When francium thallium gold chloride (Fr2TlAuCl6) in Fm-3m is calculated with r²SCAN+rVV10, the real part of the relative permittivity at 633 nm is -1.5 and the absorptive part ε2 of the complex permittivity for 633 nm light is 4.3.

We ran r2SCAN on intermetallic CaMgPt in P-62m and found that its real part of the relative permittivity at 633 nm is -11 and its absorptive part ε2 of the complex permittivity for 633 nm light is 18.

When Nb2PdSe4S2 in C2/m is calculated with r²SCAN+rVV10, the real part of the relative permittivity at 633 nm is 14 and the absorptive part ε2 of the complex permittivity for 633 nm light is 8.4.

When intermetallic ZrAu6In in Pmm2 is calculated with r2SCAN, the real part of the relative permittivity at 633 nm is -1.2 and the absorptive part ε2 of the complex permittivity for 633 nm light is 21.

We ran r2SCAN on nickel indium silicide (Ni5InSi) in P4/mmm and found that its real part of the relative permittivity at 633 nm is -8.8 and its absorptive part ε2 of the complex permittivity for 633 nm light is 17.

We ran r2SCAN on intermetallic Sc4Ir3Pt in R-3m and found that its real part of the relative permittivity at 633 nm is -7.3 and its absorptive part ε2 of the complex permittivity for 633 nm light is 10.

We ran r²SCAN+U+rVV10 on CuPtCl5 in C2/c and found that its real part of the relative permittivity at 633 nm is 6.3 and its absorptive part ε2 of the complex permittivity for 633 nm light is 5.3.

When intermetallic Ca2Pt2Sn in C2/c is calculated with r2SCAN, the real part of the relative permittivity at 633 nm is -0.05 and the absorptive part ε2 of the complex permittivity for 633 nm light is 15.

When intermetallic YPd2Ga in Pnma is calculated with r2SCAN, the real part of the relative permittivity at 633 nm is -3.7 and the absorptive part ε2 of the complex permittivity for 633 nm light is 19.

We ran r2SCAN on intermetallic LaAgIn in Imm2 and found that its real part of the relative permittivity at 633 nm is -3.4 and its absorptive part ε2 of the complex permittivity for 633 nm light is 20.

When yttrium iridium boride (Y3IrB7) in Cmcm is calculated with r2SCAN, the real part of the relative permittivity at 633 nm is 7.8 and the absorptive part ε2 of the complex permittivity for 633 nm light is 14.

When intermetallic Ca5Cu2Ag in I4/mcm is calculated with r2SCAN, the real part of the relative permittivity at 633 nm is -11 and the absorptive part ε2 of the complex permittivity for 633 nm light is 7.3.

When EuAgP in P63/mmc is calculated with r2SCAN, the real part of the relative permittivity at 633 nm is 15 and the absorptive part ε2 of the complex permittivity for 633 nm light is 4.4.

When intermetallic Ru2Rh3Pt3 in Immm is calculated with r2SCAN, the real part of the relative permittivity at 633 nm is -30 and the absorptive part ε2 of the complex permittivity for 633 nm light is 31.

When intermetallic CaAgZn2 in Cmcm is calculated with r2SCAN, the real part of the relative permittivity at 633 nm is -13 and the absorptive part ε2 of the complex permittivity for 633 nm light is 15.

We ran r2SCAN on intermetallic ZrMnRuRh in F-43m and found that its real part of the relative permittivity at 633 nm is 1.5 and its absorptive part ε2 of the complex permittivity for 633 nm light is 26.